With r2SCAN+rVV10, we obtain for (cyclopentadienyl)tris(dimethylamido)hafnium adsorbed on a full inhibitor layer of (dimethylamino)trimethylsilane (bound by SiMe3(NMe2) + H* → SiC3H9* + C2H7N; 2.5 per nm²) on amorphous HfO2 with 6.7 OH per nm² (1.19 nm² cell) (remark: not checked against measurements; one patch of a glass that a learned potential made) a molecular ΔE_ads (negative for binding) of -0.86 eV. With rev-vdW-DF2//r2SCAN+rVV10, we obtain for MoCl5 adsorbed on a full inhibitor layer of hexafluoroacetylacetone (enol) (bound by Hhfac + OH* → C5HO2F6* + H2O; 2.7 per nm²) on amorphous Al2O3 with 7.2 OH per 100 Å² of surface (A = 1.11 nm² per cell) (remark: not checked against measurements; one patch of a glass that a learned potential made; the slab has a lower form) a molecular ΔE_ads (negative for binding) of -0.40 eV.